Simulation summary

isolated Co atom on Cu(100) precovered with 1/4 monolayer of O / transition-state theory on r²SCAN+rVV10 (remark: not checked against measurements; the added element's arrangement is assumed; the prefactor is assumed, and may be tenfold off) / hop frequency per pathway in the easiest direction at 25 °C: 9.9e-07 s⁻¹ / hop frequency per pathway in the easiest direction at 100 °C: 0.0074 s⁻¹ / hop frequency per pathway in the easiest direction at 250 °C: 210 s⁻¹ / hop frequency per pathway in the easiest direction at 400 °C: 66000 s⁻¹
Zn_1 on Mo(211) / transition-state theory on PBEsol with r²SCAN+rVV10's prefactor (remark: the same calculation in r2SCAN+rVV10 missed its lab check on barriers) / hop frequency per pathway in the easiest direction at 25 °C: 9.4e+06 s⁻¹ / hop frequency per pathway in the easiest direction at 100 °C: 1.1e+08 s⁻¹ / hop frequency per pathway in the easiest direction at 250 °C: 2e+09 s⁻¹ / hop frequency per pathway in the easiest direction at 400 °C: 9.6e+09 s⁻¹